Computed values

| crystal | space group | case | method | remark | result |
|---|---|---|---|---|---|
| Ca5ZnO6 | C2/m | mercury dopant on a zinc site, site fraction 1/4 | DFT-HSE06 | - | substitution energy 2.06 eV |
| LaRh4Ge2 | P4_2/mnm | - | PET-OMAD-S (machine-learned potential) | without LO-TO splitting | highest zone-center phonon frequency 251 cm⁻¹ |
| Fe2IrRh3Pt3 | Cm | - | DFT-HSE06 | not the ground state; doubtful | energy of mixing from Fe2Ir4Pt3 and Fe2Rh4Pt3 in the C2/m structure 3.520 meV/atom |
| Ba3NiO4 | R-3c | nitrogen dopant on an oxygen site (next to 6 Ba), site fraction 1/16 | DFT-PBEsol | - | substitution energy 5.42 eV |
| Ag8Te23SI8 | P1 | - | DD-RSH-CAM | - | theoretical widest gap near the Fermi level 1.863 eV; theoretical gap between filled and empty levels 1.863 eV |
| NaNiAsO4 | R-3 | tin dopant on an arsenic site, site fraction 1/6 | DFT-r2SCAN | doubtful | theoretical widest gap near the Fermi level 1.240 eV |
| HfNiAl | P-62m | neutral nickel vacancy defect (6-fold site), 27-atom cell, μi = μi(pure element) | DFT-r2SCAN | - | formation energy 1.71 eV |
| Y2Ni4AlSi3 | P-4m2 | neutral aluminum-on-yttrium antisite, 30-site supercell | r²SCAN+SOC | - | density of states within about 0.4 eV of the Fermi level 0.538 states/eV per atom |
| Mg4PdBi | - | thin (001)-oriented layer, approximately 10 Å thick, indexed in the unit cell of the ordered structure | DFT-r2SCAN | - | work function 3.69 eV |
| Tl5Br4I | C2/m | (100) surface, 20.3 Å film | DFT-HSE06 | - | ionization potential 5.78 eV |
| CaAuCu4 | F-43m | neutral gold vacancy defect, 24-site supercell | DFT-PBEsol | - | density of states within about 0.4 eV of the Fermi level 0.377 states/eV per atom |
| AuSb | Fm-3m | - | DFT-PBEsol | - | volume 22.6 Å³ per atom |
| ScCoNiGe2 | I-4m2 | (100) surface, 3.8 Å film | DFT-HSE06 | - | density of states within about 0.2 eV of the Fermi level 0.217 states/eV per atom; spin polarisation near the Fermi level 66.82 % |
| SnTaNbO6 | Cm | (010) surface, 5.8 Å slab | DFT-r2SCAN | - | surface energy 0.56 J/m² |
| Zr3As2 | - | thin (001)-oriented layer, ca. 10 Å thick, outermost zirconium exchanged for hafnium | HSEsol | - | work function 4.11 eV |
| Mg2Au3Cu | Cmmm | (010) surface, 13.4 Å slab | DFT-r2SCAN | - | density of states within about 0.2 eV of the Fermi level 0.301 states/eV per atom |
| Y2Pt | Pnma | (001) surface, 8.7 Å film | DFT-HSE06 | - | work function 2.72 eV |
| CrMo2CN2 | P-6m2 | (11-20) surface, 8.5 Å film | DFT-r2SCAN | - | work function 4.42 eV |
| BaSrGe2 | Pmc21 | - | DFT-HSE06 | - | density of states within about 0.2 eV of the Fermi level 0.212 states/eV per atom |
| TeSe3O8 | Pm | - | rev-vdW-DF2 | - | onset of strong absorption (10 per μm) 3.701 eV; reflectance at 589 nm 17.39 %; refractive index at 589 nm 2.431; extinction coefficient at 589 nm 0.000; refractive index at 193 nm 1.715; extinction coefficient at 193 nm 1.603 |
| cubic rubidium nickel fluoride | Pm-3m | neutral fluorine vacancy defect, 30-site supercell | DFT-HSE06 | - | theoretical widest gap near the Fermi level 1.957 eV; theoretical gap between filled and empty levels 0.635 eV; net spin moment of the cell 1 μB; largest spin moment on one atom 1.789 μB |
| YCo4Al | P-6m2 | rhodium dopant on a cobalt site (6-fold site), site fraction 1/24 | MACE-MPA-0 (machine-learned potential) | - | substitution energy -0.35 eV |
| HgZnS2 | Pmn2_1 | (100) surface, 9.8 Å slab | DFT-PBEsol | - | surface energy 0.34 J/m² |
| Ti6CoCu5 | C2/m | - | PBEsol+DMFT | - | largest lasting moment of a d shell in the paramagnet 0.358 μB; largest instantaneous moment of a d shell 1.695 μB; mass enhancement of the quasiparticles 1.296 |